Calculated properties

Calculations on TaNbW$_{2}$Mo$_{8}$ (space group P-1) with r²SCAN+SOC yield a formation energy from the elements of -0.08 eV per atom. With DFT (LDA), we obtain for TiTaCu$_{2}$ (space group Pmmm) a formation energy from the elements of 0.01 eV per atom. With DFT (r2SCAN), we obtain for CuHg$_{2}$AlS$_{4}$ (space group I-4) a formation energy from the elements of -0.61 eV per atom. Calculations on MoNb$_{3}$C$_{2}$N$_{2}$ (space group P3m1) with DFT (r2SCAN) yield a formation energy from the elements of -0.75 eV per atom. Calculations on BaAg$_{2}$Si$_{2}$ (space group I4/mmm) with RPA@r²SCAN (remark: doubtful: it includes the strain energy of another functional's geometry) yield a formation energy from the elements of -0.21 eV per atom. With DFT-PBEsol, we obtain for ZnGa$_{2}$SnAs$_{4}$ (space group I-42m) a formation energy from the elements of -0.23 eV per atom. With DFT-PBEsol, we obtain for Ba$_{3}$Sr$_{3}$B$_{2}$P$_{2}$O$_{6}$ (space group P-6m2) a formation energy from the elements of -2.34 eV per atom. Calculations on CuCd2GaSe4 (space group I-4) with DFT (r2SCAN) yield a formation energy from the elements of -0.66 eV per atom. Calculations on Hf$_{4}$SeS (space group P-6m2) with SOGGA yield a formation energy from the elements of -1.00 eV per atom. With LAK, we obtain for Ti3Ru3IrRh2Al3 (space group Imm2) (remark: doubtful: it includes the strain energy of another functional's geometry) a formation energy from the elements of -1.09 eV per atom. With DFT (r2SCAN), we obtain for La2PtAu (space group R-3m) a formation energy from the elements of -1.05 eV per atom. With DFT-PBEsol, we obtain for MgZr (space group P4/nmm) a formation energy from the elements of -0.03 eV per atom. With PBEsol+D3(BJ), we obtain for CsGeSbBr6 (space group P312) (remark: doubtful: it includes the strain energy of another functional's geometry) a formation energy from the elements of -1.10 eV per atom. With rev-vdW-DF2, we obtain for BaLa$_{2}$Ru (space group R3m) (remark: doubtful: it includes the strain energy of another functional's geometry) a formation energy from the elements of -0.11 eV per atom. With hybrid DFT (HSE06), we obtain for YPd$_{2}$B$_{2}$C (space group I4/mmm) (remark: doubtful: it includes the strain energy of another functional's geometry) a formation energy from the elements of -0.58 eV per atom. With DFT-PBEsol, we obtain for Na$_{2}$H$_{6}$PtO$_{6}$ (space group P-3) (remark: doubtful: it includes the strain energy of another functional's geometry) a formation energy from the elements of -1.16 eV per atom.